Simulation summary

When Mn₂N in P6₃/mmc, no. 194 (+3.6% (0001) biaxial strain, out-of-plane dimension fixed) is calculated with PBEsol, the DOS within ~0.2 eV of EF is 0.874 states/eV per atom, the energy difference ΔE with respect to the unstrained lattice is 49.80 meV per atom and the mean in-plane stress σ∥ (positive = tensile) is 24.12 GPa.
We ran PBEsol on CoCuGaZn in F-43m, no. 216 and found that its C12 is 156.7 GPa, its C44 is 106.1 GPa, its largest local magnetic moment (spin contribution) is 0.330 μ_B and its ν (Hill average) is 0.382.